Computed values

* zabuyelite (Li2CO3) (C2/c): DFT (PBEsol) average O nearest-neighbor distance 1.295 angstrom